formula  space group  case  theory  DOS within ~0.4 eV of E_F [states/eV per atom]
NiTi₂  Fd3̄m, cubic  uniaxial strain ∥ [001]: +2.4%, transverse dimensions constant  DFT-r2SCAN  1.315